Simulation summary

Within LDA, a neutral He interstitial in GeO2 (I-42d) (24-atom cell, Ge-rich) (remark: doubtful: it includes the strain energy of another functional's geometry) is found to have an energy of formation of 0.10 eV.
A neutral vacant silver site (VAg) in a sheet of AgBSe2 (32-atom cell, from the pure elements) was studied in PBEsol, where its energy of formation equals 0.86 eV.
Within PBEsol, neutral thallium on the tantalum site (TlTa) in tetragonal KTl2TaSe4 (I-42m) (32-atom cell, from the pure elements) is found to have an energy of formation of 3.52 eV.
Within r2SCAN, a neutral vacant yttrium site (VY) (14-fold site) in tetragonal MgY4Rh5 (P4/mmm) (40-atom cell, from the pure elements) (remark: doubtful) is found to have an energy of formation of 4.05 eV.